* monoclinic zirconia in P2_1/c, defect pair of a C substitutional on O and a La substitutional on Zr (CO–LaZr), charge +3, on the O site with 3 Zr at 2.05 to 2.16 Å: r2SCAN (remark: such values missed their lab check) initial-state O 1s core-level binding energy shift relative to the pristine crystal for an atom 1.7 Å from the defect center 2.88 eV, initial-state O 1s core-level binding energy shift relative to the pristine crystal for an atom 2.4 Å from the defect center 0.34 eV, initial-state O 1s core-level binding energy shift relative to the pristine crystal for an atom 2.7 Å from the defect center 0.49 eV, initial-state O 1s core-level binding energy shift relative to the pristine crystal for an atom 2.8 Å from the defect center 0.56 eV, initial-state O 1s BE shift vs. pristine bulk (one atom at 2.9 Å from the defect center, lower-valued of 2 distinct environments there) 0.66 eV, initial-state chemical shift of the oxygen 1s binding energy, referenced to the perfect lattice, for the atom with the higher value of 2 distinct kinds lying 2.9 Å from the centre of the defect 3.06 eV
* monoclinic hafnium oxide, defect pair of a C substitutional on O and a S substitutional on O (CO–SO), charge +2, on the O site with 3 Hf at 2.04 to 2.14 Å: r2SCAN (remark: such values missed their lab check) initial-state O 1s core-level binding energy shift relative to the pristine crystal for an atom 3.4 Å from the defect center 0.83 eV, initial-state O 1s core-level binding energy shift relative to the pristine crystal for an atom 3.6 Å from the defect center 0.51 eV, initial-state O 1s core-level binding energy shift relative to the pristine crystal for an atom 4.2 Å from the defect center 0.35 eV, initial-state O 1s core-level binding energy shift relative to the pristine crystal for an atom 5.0 Å from the defect center 0.64 eV